DFT results

Q: What does PBEsol give for an ideal fcc Cu crystal (pulled normal to (410) at 0 K with the lateral lattice held and no shear, in its smallest cell, which allows no slip) (remark: not checked against measurements)?
A: The theoretical tensile strength (peak normal stress) is 26.0 GPa.

Q: What does PBEsol give for an ordered alloy with N on 1 of 8 As sites in GaAs (F-43m) (neutral Ga8As7N cell of symmetry F-43m, in tension along [111], other stresses relaxed) (remark: not checked against measurements; the structure may change to another form before the highest stress; earlier instabilities weren't tested; the guest probably rearranges at a first, lower peak)?
A: The ideal tensile strength (a later, higher peak of the true stress) is 10.4 GPa.

Q: What does PBEsol give for NTa (P-6m2) (WC-type structure, in tension along [2-1-13], other stresses relaxed) (remark: the same calculation in r2SCAN missed its lab check; in r2SCAN an instability sets in before the peak)?
A: The tensile σ_ideal (first true-stress peak) is 48.8 GPa.

Task: estimate the r²SCAN result for an ordered alloy with Ag on 1 of 16 Ru sites in Ru (P63/mmc) (neutral Ru15Ag cell of symmetry P-6m2, in tension along [0001], other stresses relaxed) (remark: not checked against measurements; run without spin, though a magnetic state lies lower at the highest stress; earlier instabilities weren't tested; the pure host has one before its peak).
Answer: tensile σ_ideal (first true-stress peak) 31.6 GPa, engineering strain at the peak of the tensile stress–strain curve 15 % and Δσ_ideal/σ_ideal(pure host) -30.6 %

Q: What does PBEsol give for an ordered alloy with Sb on 1 of 16 W sites in W (Im-3m) (neutral W15Sb cell of symmetry Pm-3m, in tension along [100], other stresses relaxed) (remark: not checked against measurements; earlier instabilities weren't tested)?
A: The tensile σ_ideal (first true-stress peak) is 22.8 GPa, the engineering strain at the peak of the tensile stress–strain curve is 13.9 % and the Δσ_ideal/σ_ideal(pure host) is -23.7 %.

Task: estimate the RPBE result for AlN (F-43m) (in tension along [110], other stresses relaxed) (remark: the same calculation in r2SCAN missed its lab check).
Answer: tensile σ_ideal (first true-stress peak) 30.0 GPa

Q: What does r²SCAN give for Fe (Im-3m) (in tension along [110], other stresses relaxed) (remark: the same calculation in PBEsol missed its lab check; functionals differ widely for this metal; in PBEsol an instability sets in before the peak)?
A: The tensile σ_ideal (first true-stress peak) is 36.4 GPa.

Q: What does r²SCAN give for an ordered alloy formed by replacing 1 out of every 16 Ge atoms with P in Ge (Fd-3m) (neutral Ge15P cell of symmetry R3m, in tension along [111], other stresses relaxed) (remark: not checked against measurements; earlier instabilities weren't tested)?
A: The tensile σ_ideal (first true-stress peak) is 12.4 GPa, the engineering strain at the peak of the tensile stress–strain curve is 17.5 % and the Δσ_ideal/σ_ideal(pure host) is -15.0 %.

Q: What does PBEsol give for Pd2Si (P-62m) (Fe2P-type structure, in tension along [0001], other stresses relaxed) (remark: the same calculation in r2SCAN missed its lab check; in r2SCAN an instability sets in before the peak)?
A: The tensile σ_ideal (first true-stress peak) is 26.9 GPa.

Task: estimate the RPBE result for Rh (Fm-3m) (in tension along [211], other stresses relaxed) (remark: the same calculation in r2SCAN missed its lab check; in r2SCAN an instability sets in before the peak).
Answer: tensile σ_ideal (first true-stress peak) 25.9 GPa

Task: estimate the RPBE result for Ga2O3 (R-3c) (corundum-type structure, in tension along [2-1-10], other stresses relaxed) (remark: the same calculation in r2SCAN missed its lab check; in r2SCAN an instability sets in before the peak).
Answer: tensile σ_ideal (first true-stress peak) 17.6 GPa

Task: estimate the HSE06 on r2SCAN geometries result for N2OSi2 (Cmc21) (sinoite structure, axes c < b < a, in tension along [100], other stresses relaxed) (remark: the same calculation in r2SCAN missed its lab check; in r2SCAN an instability sets in before the peak).
Answer: ideal tensile strength estimated at the r2SCAN peak strain 78.7 GPa

Task: estimate the r²SCAN result for GeTe (R3m) (polar rhombohedral structure, in tension along [2-1-13], other stresses relaxed) (remark: this method missed its lab check; the functionals may not fail in the same way).
Answer: tensile σ_ideal (first true-stress peak) 1.33 GPa and ideal strength to Young's modulus ratio 0.047

Q: What does r²SCAN give for Si2Zr (Cmcm) (C49 structure, axes c < a < b, in tension along [100], other stresses relaxed) (remark: this method missed its lab check; in r2SCAN an instability sets in before the peak)?
A: The tensile σ_ideal (first true-stress peak) is 25.0 GPa and the ideal strength to Young's modulus ratio is 0.122.

Task: estimate the RPBE result for SiC (F-43m) (under a constant hydrostatic tension of 2 GPa, in tension along [100], other stresses relaxed, stress and strain counted from the hydrostatic state) (remark: not checked against measurements).
Answer: tensile σ_ideal (first true-stress peak) 82.7 GPa and engineering strain at the peak of the tensile stress–strain curve 32.5 %